Computed values

ScAlO<sub>3</sub> (space group No. 155) by DFT (LDA) (remark: doubtful) → hole effective mass (harmonic mean over directions) 1.800 mₑ
LiC (space group Immm), -1% biaxial strain in the (001) plane by GLLB-SC → hole effective mass (harmonic mean over directions) 2.025 mₑ
NaSbTe<sub>2</sub> (space group No. 166), under uniaxial strain of +1.2% in the [0001] direction by GLLB-SC → hole effective mass (harmonic mean over directions) 0.542 mₑ
SnSe, two-dimensional crystal, both in-plane lattice constants changed by +1% by revPBE → hole effective mass (harmonic mean over directions) 0.285 mₑ, strain energy per atom 1.086 meV atom⁻¹, average in-plane stress (tensile positive) 0.364 N/m
ordered LaCl<sub>1.5</sub>I<sub>1.5</sub> (space group No. 38) by r2SCAN+D4 (remark: doubtful) → hole effective mass (harmonic mean over directions) 0.830 mₑ
GeSi<sub>2</sub>N<sub>4</sub> (space group No. 11), biaxially strained by +2% in the (001) plane, cell otherwise fixed by DFT-PBEsol → hole effective mass (harmonic mean over directions) 1.093 mₑ
CdN<sub>2</sub> (space group No. 33) by DFT-PBEsol → hole effective mass (harmonic mean over directions) 1.125 mₑ
PbMgSe<sub>2</sub> (space group No. 8) by r2SCAN+rVV10 → hole effective mass (harmonic mean over directions) 0.183 mₑ
Ga6TeSe2S3, sheet, -1.6% uniaxial strain along a shortest lattice vector by DFT-PBEsol → hole effective mass (harmonic mean over directions) 0.232 mₑ, strain energy per atom 1.807 meV atom⁻¹, in-plane uniaxial stress (+ tensile, − compressive) -1.121 N/m
Ba2YNbO6 (space group Fm-3m), +2% biaxial strain in the (111) plane, other dimensions held by LAK (remark: doubtful: the result may have an error that comes from the set-up or the analysis) → hole effective mass (harmonic mean over directions) 1.610 mₑ
HfZr<sub>2</sub>SiO<sub>8</sub> (space group No. 12), under uniaxial strain of -3% in the [100] direction by DFT-PBEsol → hole effective mass (harmonic mean over directions) 2.846 mₑ, strain energy per atom 4.657 meV atom⁻¹, uniaxial stress (tension positive) -4.244 GPa
pyrite-type MgTe<sub>2</sub>, -1.5% isotropic strain within the (111) plane by DFT-PBEsol (remark: doubtful) → hole effective mass (harmonic mean over directions) 0.480 mₑ
ZnPbS<sub>2</sub> (space group No. 59) by GLLB-SC → hole effective mass (harmonic mean over directions) 0.335 mₑ
BaAl<sub>2</sub>ZrO<sub>6</sub> (space group No. 44) by DFT-r2SCAN → hole effective mass (harmonic mean over directions) 1.305 mₑ
ordered Al<sub>0.5</sub>Ga<sub>0.5</sub>As<sub>0.5</sub>P<sub>0.5</sub> (space group No. 25) by PBE+D3(BJ) → hole effective mass (harmonic mean over directions) 0.224 mₑ
Cd<sub>2</sub>ZnTe<sub>3</sub> (space group No. 44), -3% isotropic strain within the (010) plane by DFT-PBEsol → hole effective mass (harmonic mean over directions) 0.167 mₑ, average in-plane stress (tensile positive) -2.223 GPa
ordered Cd<sub>0.5</sub>Zn<sub>0.5</sub>Te (space group No. 8), biaxially strained by +3% in the (001) plane, cell otherwise fixed by GLLB-SC → hole effective mass (harmonic mean over directions) 0.238 mₑ
ordered In<sub>0.125</sub>Ga<sub>0.875</sub>Se (space group No. 156) by RPBE+D3 → hole effective mass (harmonic mean over directions) 0.278 mₑ
LaYAl2O6 (space group R32), +1.2% biaxial strain in the (0001) plane by DFT-PBEsol → hole effective mass (harmonic mean over directions) 0.959 mₑ, strain energy per atom 4.034 meV atom⁻¹, average in-plane stress (tensile positive) 5.378 GPa
BN (space group No. 187), +2% isotropic strain within the (0001) plane by DFT (LDA) (remark: doubtful) → hole effective mass (harmonic mean over directions) 0.905 mₑ
CdMnTe<sub>2</sub> (space group No. 8) by DFT-PBEsol (remark: doubtful) → hole effective mass (harmonic mean over directions) 0.377 mₑ
Al<sub>2</sub>GeSiO<sub>7</sub> (space group No. 8) by optB88-vdW (remark: doubtful) → hole effective mass (harmonic mean over directions) 1.960 mₑ
ordered In<sub>1.5</sub>Ga<sub>0.5</sub>O<sub>3</sub> (space group No. 146) by DFT-PBE (remark: doubtful) → hole effective mass (harmonic mean over directions) 1.686 mₑ
ordered Cs<sub>0.5</sub>Na<sub>0.5</sub>F (space group No. 166) by PW91 (remark: doubtful) → hole effective mass (harmonic mean over directions) 2.330 mₑ
Y<sub>2</sub>Ge<sub>2</sub>O<sub>5</sub> (space group No. 164) by DFT-PBE → hole effective mass (harmonic mean over directions) 1.544 mₑ
La<sub>5</sub>ScO<sub>9</sub> (space group No. 156) by DFT-PBE (remark: doubtful) → hole effective mass (harmonic mean over directions) 5.821 mₑ
Sr<sub>2</sub>HfSnO<sub>6</sub> (space group No. 225) by r2SCAN+D3(BJ)-ATM (remark: doubtful) → hole effective mass (harmonic mean over directions) 1.212 mₑ
HfZr<sub>2</sub>SnO<sub>8</sub> (space group No. 21) by DFT-r2SCAN (remark: doubtful) → hole effective mass (harmonic mean over directions) 3.165 mₑ
LuScSi<sub>2</sub>O<sub>7</sub> (space group No. 5), -0.8% isotropic strain within the (010) plane by DFT-PBEsol → hole effective mass (harmonic mean over directions) 2.748 mₑ, strain energy per atom 1.411 meV atom⁻¹, average in-plane stress (tensile positive) -2.163 GPa
ordered InTe<sub>0.5</sub>Se<sub>0.5</sub> (space group No. 160), external pressure of 4 GPa by PBE+D3(BJ) (remark: doubtful: the gap is so narrow that the bands may be inverted) → hole effective mass (harmonic mean over directions) 0.246 mₑ
Al<sub>2</sub>Zr<sub>2</sub>O<sub>7</sub> (space group No. 12), external pressure of 4 GPa by DFT-PBEsol → hole effective mass (harmonic mean over directions) 1.591 mₑ
LiBiHf<sub>2</sub>O<sub>6</sub> (space group No. 121), external pressure of 8 GPa by DFT-PBE (remark: doubtful) → hole effective mass (harmonic mean over directions) 1.336 mₑ